Simulation summary

Task: estimate the transition-state theory on HSE06-D3(BJ)//r2SCAN+rVV10 result for tris(tert-butoxy)(hydroxy)silane adsorbed on a full inhibitor layer of (dimethylamino)trimethylsilane (bound by SiMe3(NMe2) + H* → SiC3H9* + C2H7N; 0.7 per nm²) on methylated a-SiO<sub>2</sub> (SiOCH model) with 2.8 Si-CH<sub>3</sub> and 1.4 OH per nm² (supercell area 1.45 nm², p<sub>gas</sub> = 10 Pa) (remark: not checked against measurements; one patch of a glass that a learned potential made; the slab may have a lower form; with estimated vibrations).
Answer: log10 θ<sub>eq</sub> of the intact molecule at 250 °C, neglecting reactions -7.0

Task: estimate the transition-state theory on r2SCAN+rVV10 result for tris(cyclopentadienyl)lanthanum adsorbed on a full inhibitor layer of aniline (bound by aniline → C6H6N* + ½ H2; 4.5 per nm²), less one molecule per cell, on bare (100) face of TiN (supercell area 1.78 nm², p<sub>gas</sub> = 10 Pa) (remark: not checked against measurements; with estimated vibrations).
Answer: log10 θ<sub>eq</sub> of the intact molecule at 250 °C, neglecting reactions -5.3

Task: estimate the transition-state theory on rev-vdW-DF2//r2SCAN+rVV10 result for methoxo(methyl)bis(methylcyclopentadienyl)hafnium adsorbed on a-Si<sub>3</sub>N<sub>4</sub> (F: 4.3 nm⁻², NH: 4.3 nm⁻²) (supercell area 1.16 nm², p<sub>gas</sub> = 10 Pa) (remark: not checked against measurements; one patch of a glass that a learned potential made; the slab has a lower form).
Answer: log10 θ<sub>eq</sub> of the intact molecule at 250 °C, neglecting reactions -7.3

Q: What does transition-state theory on r2SCAN+rVV10 give for tetrakis(dimethylamido)hafnium adsorbed on a full inhibitor layer of CF3C2H4SH (bound by CF3C2H4SH → C3H4SF3* + ½ H2; 6.1 per nm²) on clean (110) facet of W (supercell area 1.48 nm², p<sub>gas</sub> = 10 Pa) (remark: not checked against measurements; with estimated vibrations)?
A: The log10 θ<sub>eq</sub> of the intact molecule at 250 °C, neglecting reactions is -10.3.

Task: estimate the transition-state theory on r2SCAN+rVV10 result for bis(cyclopentadienyl)dimethylhafnium adsorbed on a full inhibitor layer of 3-hexyne (bound by hexyne → C6H9* + ½ H2; 2.7 per nm²) on clean (111) facet of Cu (supercell area 1.48 nm², p<sub>gas</sub> = 10 Pa) (remark: not checked against measurements; with estimated vibrations).
Answer: log10 θ<sub>eq</sub> of the intact molecule at 250 °C, neglecting reactions -9.2

Q: What does transition-state theory on optB88-vdW//r2SCAN+rVV10 give for tricarbonyl(trimethylenemethane)ruthenium adsorbed on a full inhibitor layer of 1-octanethiol (bound by OctSH → C8H17S* + ½ H2; 5.7 per nm²) on clean (0001) facet of Ru (supercell area 1.57 nm², p<sub>gas</sub> = 10 Pa) (remark: not checked against measurements; with estimated vibrations)?
A: The log10 θ<sub>eq</sub> of the intact molecule at 250 °C, neglecting reactions is -10.4.

Task: estimate the transition-state theory on optB88-vdW//r2SCAN+rVV10 result for Hf(NO3)4 adsorbed on a full inhibitor layer of aniline (bound by aniline + OH* → C6H6N* + H2O; 4.2 per nm²) on amorphous HfO2 with 6.7 OH per nm² (1.19 nm² cell, gas at 10 Pa) (remark: not checked against measurements; one patch of a glass that a learned potential made; with estimated vibrations).
Answer: log10 θ<sub>eq</sub> of the intact molecule at 250 °C, neglecting reactions -8.0

Q: What does transition-state theory on optB88-vdW//r2SCAN+rVV10 give for tricarbonyl(trimethylenemethane)ruthenium adsorbed on a full inhibitor layer of ethanol (bound by EtOH + OH* → C2H5O* + H2O; 3.4 per nm²), less one molecule per cell, on amorphous MoO3 with 4.1 OH per nm² (a model of molybdenum's native oxide) (1.46 nm² cell, gas at 10 Pa) (remark: not checked against measurements; one patch of a glass that a learned potential made; with estimated vibrations)?
A: The log10 θ<sub>eq</sub> of the intact molecule at 250 °C, neglecting reactions is -5.7.

Q: What does transition-state theory on rev-vdW-DF2//r2SCAN+rVV10 give for diethylzinc adsorbed on a full inhibitor layer of aniline (bound by aniline + OH* → C6H6N* + H2O; 4.5 per nm²), less one molecule per cell, on a-Al<sub>2</sub>O<sub>3</sub> (7.2 OH/nm²) (supercell area 1.11 nm², p<sub>gas</sub> = 10 Pa) (remark: not checked against measurements; crowded by its periodic images; one patch of a glass that a learned potential made; the slab has a lower form; with estimated vibrations)?
A: The log10 θ<sub>eq</sub> of the intact molecule at 250 °C, neglecting reactions is -9.1.